Within r2SCAN meta-GGA, BaSrYCu4O8 (Amm2) is found to have an average Bader volume per Ba atom of 21.9 Å^3, an average Bader volume per Sr atom of 16.9 Å^3, an average Bader volume per Y atom of 11.8 Å^3, an average Bader volume per Cu atom of 11.0 Å^3 and an average Bader volume per O atom of 12.7 Å^3.